Simulation summary

the reaction Mo((CH3)3CN)2Cl2* + Al(CH3)2* → Mo((CH3)3CN)2Cl* + Al(CH3)2Cl* on Mo(110) was studied in rev-vdW-DF2 (remark: this method missed its lab check; a lower path, on which other bonds change too, may exist; the barrier may be far too high, as the path may not begin at the reactant's lowest pose; further bonds break past the saddle), where its Ea relative to separately adsorbed reactants equals 0.66 eV. Within rev-vdW-DF2, the Langmuir–Hinshelwood step cyclo[C(CHCH2)CCCHCH](a) + O(a) → cyclo[C(CHCH)CCCHCH](a) + OH(a) over Ru(10-15) (remark: this method missed its lab check) is found to have an Ea relative to separately adsorbed reactants of 1.35 eV. the reaction Rh(acac)3* + O* → Rh(CH3C(O)CHC(CH2)O)(acac)2* + OH* on Rh(111) precovered with 5.1 O per nm² (1.57 nm² cell, acac: acetylacetonate) was studied in r2SCAN+rVV10//rev-vdW-DF2 (remark: the same calculation in rev-vdW-DF2 missed its lab check on clean surfaces' barriers; the slab's lower magnetic state isn't used), where its Ea relative to separately adsorbed reactants equals 1.37 eV.